Simulation summary

Q: What does GGA-PBEsol give for the (100) orthorhombic yttrium orthoaluminate surface (10.7 Å film)?
A: The average distance from each atom to its closest neighbor is 1.944 Å, the slab thickness between the outermost nuclei is 9.813 Å and the minimum interatomic distance is 1.822 Å.

Task: estimate the GGA-PBEsol result for the (11-20) Ga<sub>5</sub>P<sub>4</sub>As surface (space group R3m, No. 160) (3.9 Å film).
Answer: average distance from each atom to its closest neighbor 2.299 Å, slab thickness between the outermost nuclei 2.645 Å and minimum interatomic distance 2.283 Å

Q: What does DFT-LDA give for the (100) HZO surface (space group Pmmn, No. 59) (7.1 Å film)?
A: The average distance from each atom to its closest neighbor is 1.997 Å, the slab thickness between the outermost nuclei is 5.670 Å and the minimum interatomic distance is 1.970 Å.

Task: estimate the r²SCAN result for the (100) orthorhombic platinum monogermanide surface (11.5 Å film).
Answer: average distance from each atom to its closest neighbor 2.476 Å, slab thickness between the outermost nuclei 10.73 Å and minimum interatomic distance 2.435 Å